Formula; Space group; Method; E_f [eV atom⁻¹]
Fe3Mo5O12; P1; r2SCAN+U; -1.83
Te2SeO9; P-3c1; r2SCAN+rVV10; -0.76